Simulation summary

Crystal; Space group; System; Functional; Remark; Result
α-quartz GeO2; P3121; Be on Ge's site, in the growth that favours it most, with chemical potentials relative to the elements of -4.99 eV for Be and -3.08 eV for Ge; r²SCAN with HSE06 band edges + a polaron self-interaction correction; not checked against measurements; "formation energy (charge -1, Fermi level at VBM) 6.55 eV; ΔHf (EF = E_VBM + Eg/2) 3.81 eV"
m-zirconium(IV) oxide; -; Nb(Zr)-Sr(Zr) associate, charge 0, spin 1/2, about C1 symmetry, nucleus: Zr with 7 O at 1.98 to 2.49 Å, 2.1 Å from the atom with the most spin; HSE; "this charge is never the stable one; the isotropic part is numerically unsure by about 3 MHz; the isotropic part lacks core polarization"; "⁹¹Zr principal hyperfine coupling constant of smallest magnitude 13.4 MHz; intermediate-magnitude principal value of the ⁹¹Zr hyperfine tensor 15.5 MHz; zirconium-91 principal hyperfine coupling (largest in magnitude) 16.8 MHz"
the product complex of the gas-phase ligand exchange WOF4 + SiH(CH3)3 → WH(O)F3 + SiF(CH3)3; -; singlet; ωB97X-D3(BJ); -; "entropy with respect to the infinitely separated reactants (298 K, 1 bar) -142.8 J/(mol K); Hirshfeld fragment charge (first reactant) -0.19 e"
the gas-phase oxygen transfer Ir(CH2CHCH2)(CO)3 + N2O → IrO(CH2CHCH2)(CO)3 + N2; -; -; PBE0-D3(BJ)//ωB97X-D3(BJ); "the same calculation in ωB97M-V missed its lab check on transition metals' reaction enthalpies; a species has a lower, rearranged form"; 298 K reaction enthalpy 37.8 kJ mol⁻¹
amorphous HfO₂ with 6.7 × 10¹⁴ OH groups/cm²; -; "reaction O-H* + Si2Cl6 → O-Si(SiCl3)Cl2* + HCl (first ligand exchange; SiCl3 = trichlorosilyl), simulation cell of area 1.19 nm²"; r²SCAN+rVV10; "not checked against measurements; one patch of a glass that a learned potential made"; "reactant adsorption energy (negative if bound) -1.75 eV; E(separated products) − E(separated reactants) at the best site found -1.13 eV"
4H-SiC; P63mc; vanadium (V, which isn't a vacancy) on Si's site next to interstitial H, 4H polytype, charge -2, spin 1, on the quasi-cubic site of Si, about Cs symmetry, nucleus: V with 1 H at 1.70 Å and 4 C at 2.05 to 2.10 Å, part of the defect and with the most spin; PBEsol on HSE06 geometries; "transition-metal guests' couplings missed their lab check; the orbital term is left out, and may be large"; "isotropic ⁵¹V hyperfine coupling constant -63.3 MHz; axial anisotropy (A∥ − A_iso)/2 of the ⁵¹V hyperfine tensor 11.9 MHz"
A-lanthanum sesquioxide; -; point defect Fe(La), total spin moment of 6 μB in the +1 charge state and 5 μB in the 0 charge state; HISS; "the host also self-traps holes; such barriers missed their lab check, and real ones can be far lower"; Marcus barrier for valence-band hole capture by the 0 charge state 0.00 eV
gas-phase oxidative addition Ir(C2H4)Cp + CH4 → IrH(C2H4)(CH3)Cp; -; -; CCSD(T)//ωB97X-D3(BJ); "the same calculation in ωB97M-V missed its lab check on activation energies; its basis overbinds saddles with such heavy atoms, so the barrier is probably too low"; singlet TS enthalpy at 298 K with respect to the isolated reactants (step 2 of 2) -35.9 kJ mol⁻¹
amorphous In-Zn-O with In:Zn = 1:3; -; "H atom (neighbours Zn at 1.59 Å (which has 2 O), Zn at 1.89 Å (4 O); nearest O at 2.38 and 2.69 Å) at an O vacancy holding two H (charge 0; as two H on metals; the missing O was bonded to 4 Zn; nearest metals Zn at 1.7 Å, Zn at 2.0 Å, Zn at 2.5 Å, Zn at 3.1 Å and Zn at 3.4 Å)"; r²SCAN; "such values missed their lab check, which had only other elements; a learned potential made the glass; includes a lasting rearrangement of the glass"; "quadrupolar coupling C_Q(²H) 0.068 MHz; η (EFG) 0.20"
BHCl* dissociation to BH* + Cl* at the (100) surface of rhodium; -; -; rev-vdW-DF2; not checked against measurements; surface reaction energy ΔE, each adsorbate in its own cell -1.28 eV
monoclinic gallium sesquioxide; -; Mg(Ga)-Zn(Ga) associate, charge -1, spin 1/2, on the Ga site with 4 O at a mean 1.84 Å and the Ga site with 6 O at a mean 2.00 Å, about C1 symmetry, nucleus: Zn with 4 O at 1.89 to 1.99 Å, part of the defect, 1.99 Å from the atom with the most spin; HSE; the isotropic part lacks core polarization; "smallest-magnitude principal value of the ⁶⁷Zn hyperfine tensor -11.1 MHz; principal component of A(⁶⁷Zn) with the second-largest absolute value -11.6 MHz; ⁶⁷Zn A-tensor principal value (largest by magnitude) -16.0 MHz"
amorphous Al2O3 on amorphous In3GaZn2O8; -; "O atom (bonded to 1 H at 1.00 Å and 2 In at 2.13 to 2.23 Å; bonded to the added H; 2.2 Å into the amorphous In3GaZn2O8 from the interface) at C on O's site with added H (charge +5; 0.7 Å into the amorphous In3GaZn2O8 from the interface) in a stack"; r²SCAN ΔSCF on HSE06 geometries; "atoms' shifts narrowly missed their lab check; one small model of the interface; includes a wider rearrangement of the stack; an unsure alignment; atoms move off their sites"; O 1s core-level shift (CLS) referenced to the same atom in the defect-free cell 0.94 eV
a-InGaZnO₄ surface at a coverage of 6.9 OH/nm²; -; "band of the Si-O stretch of O bonded to Ga and Si (one mode per cell) at the reacting site before the step O-Si(SiCl3)Cl2* + H2O → O-Si(SiCl3)Cl(OH)* + HCl (earlier: Si2Cl6 binds at O-H and loses Cl as HCl; SiCl3 = trichlorosilyl), simulation cell of 1.2 nm²"; GGA-PBEsol; "such values missed their lab check in r2SCAN+rVV10; one small patch, and a learned potential made the glass"; vibrational frequency in the harmonic approximation 1043 cm-1
clean Si-Co-Si trilayer-terminated CoSi₂(111); -; "surface Si atom (bonded to 3 Co and 2 Si, and to Cl of the adsorbate; level with the adsorbate-free surface's top heavy atom; one of 2 alike) beside intact adsorbed MoCl5, adsorbed at a surface density of 0.91 × 10¹⁴ per cm²"; RPBE ΔSCF on r²SCAN+rVV10 geometries; "its lab check passed, but had no case like this; at best metastable, as a reacted form is lower"; "Si 2p3/2 core-level binding energy (CLBE, Fermi-level reference, aligned to one measured peak) 99.24 eV; Si 2p3/2 CLS relative to the substrate component -0.25 eV"
Zn/Ta co-substituted rutile TiO₂ (4 Zn and 8 Ta per 12 f.u., each replacing one Ti); -; most stable ordering identified (P42/mnm), optimized at zero stress; r²SCAN+rVV10; not checked against measurements; "mean distance between tantalum and its coordinating neighbours 1.983 Å; d_min of Ta bonds 1.975 Å; effective number of neighbours coordinating tantalum 6; largest tantalum shift from the ideal position 0.01 Å; mean distance between zinc and its coordinating neighbours 2.103 Å; d_min of Zn bonds 2.074 Å"
pre-reactive complex for the protonolysis reaction WO₂Cl₂ + H₂O₂ → WO₂(OOH)Cl + HCl in the gas phase; -; spin singlet; ωB97X-D3(BJ); -; "r(H–Cl) for the bond made in the reaction 2.74 Å; Mayer bond index of the H-Cl bond that the reaction creates 0.00"
bare amorphous Al2O3; -; "surface Al atom (bonded to 5 O; 2.4 Å below the adsorbate-free surface's top heavy atom) beside intact adsorbed ZrCl4, coverage 0.90 per nm²"; r²SCAN+rVV10; "one small patch, and a learned potential made the glass; at best metastable, as a reacted form is lower"; "length of the shortest aluminum–oxygen bond 1.80 Å; maximum bond distance r_max(Al–O) 2.01 Å"
free-standing Hf₀.₅Zr₀.₅O₂ slab (parent phase: monoclinic P21/c, orientation: (001), cation layers: 6); -; Hf and Zr in alternate planes, 2×1 cell, bare, doped with 1 Si for Hf per 53 Å² cell, dopants in the outermost cation layer at the face with the lower vacuum level before doping; LDA on r²SCAN+rVV10 geometries; "not checked against measurements; includes a lasting rearrangement of the host"; "dissolution energy of SiO2 (α-cristobalite) with formation of monoclinic HfO₂ -0.566 eV per Si; vacuum-level offset relative to its undoped value (high-E_vac face minus low-E_vac face, labelled prior to doping) -0.71 eV"
RuO₄ adsorbed on germanium (100)-(2×1) with one OH and one H on every dimer, the OH groups lined up on the same side of the row; -; molecular adsorbate, areal density 0.78 nm⁻²; rev-vdW-DF2//r²SCAN+rVV10; "not checked against measurements; the gap nearly closes, so it's sensitive to the cell and method; at best metastable, as a reacted form is lower in r2SCAN+rVV10"; adsorption energy, defined as E(adsorbate/surface) − E(surface) − E(free adsorbate) -0.71 eV
grain-boundary diffusion of interstitial H along the Σ5 (210)[001] STGB of CsCl-type RuAl; -; -; r²SCAN; not checked against measurements; E_seg relative to the same defect in bulk RuAl (negative = bound) -0.41 eV
amorphous In-Ga-Zn oxide (In:Ga:Zn = 2:1:2); -; "O atom (bonded to 1 In and 3 Zn; 2.76 Å from the defect) at interstitial H (charge -1; as H on metal; nearest metals In at 1.8 Å, In at 2.0 Å, Zn at 2.4 Å, Zn at 2.7 Å and In at 3.2 Å)"; LAK on r²SCAN geometries; "such values missed their lab check; a learned potential made the glass; usually not the lowest form at this charge; the sign means little, as η is near 1"; ¹⁷O QCC (C_Q) -1.55 MHz
Si2N2O; Cmc21; N on O's site next to O on N's site, charge +1, spin 1/2, about C1 symmetry, nucleus: O with 3 Si at 1.77 to 1.79 Å, part of the defect, 2.86 Å from the atom with the most spin; HSE; -; "oxygen-17 hyperfine interaction tensor eigenvalue closest to zero 3.02 MHz; principal component of A(¹⁷O) with the second-largest magnitude 3.29 MHz; principal component of A(¹⁷O) with the largest absolute value 3.42 MHz; core correction A1c to the ¹⁷O Fermi-contact hyperfine coupling -0.20 MHz"
magnesium replacing one molybdenum atom 0.1 Å below the tetragonal MoSi₂(110) surface terminated by molybdenum and silicon; -; -; BEEF-vdW on rescaled rev-vdW-DF2 geometries; the same calculation in rev-vdW-DF2 missed its lab check on pure metals; "substitutional formation energy E_form (Mg supplied by solid magnesium, Mo removed to solid molybdenum) 0.77 eV; solute segregation energy (zero at the corresponding site 4.6 Å deep, negative where this site is more stable) -2.51 eV"
titanium diboride; P6/mmm, no. 191; single additional Os atom, kick-out configuration on an B site; r²SCAN; -; "partial charge on osmium from Bader analysis -1.23 e; local magnetic moment on Os 0 μ_B; Ω_rel 26.8 Å3; minimum Os-B distance 1.96 Å; minimum Os-Ti distance 2.54 Å"